First-principles data

Q: What does SevenNet-l3i5 (machine-learned potential) give for Si2 Ti3 V1 (space group Cmmm) (remark: doubtful: it relaxed to a cell whose proportions differ from the given one's by over 8%; without LO-TO splitting)?
A: The highest Γ-point phonon frequency is 348 1/cm.

Task: estimate the r²SCAN result for C2 Si1 Zr1 (space group P3m1) (P = 10 GPa) (remark: without LO-TO splitting).
Answer: highest Γ-point phonon frequency 833 1/cm

Q: What does HSE06 give for Cu2 S4 Si1 Sr1 (space group I-42m) (+1.2% (001) biaxial strain) (remark: without LO-TO splitting)?
A: The highest Γ-point phonon frequency is 527 1/cm.

Q: What does r²SCAN give for Ir1 Pt3 (space group Pmmm) (remark: without LO-TO splitting)?
A: The highest Γ-point phonon frequency is 190 1/cm.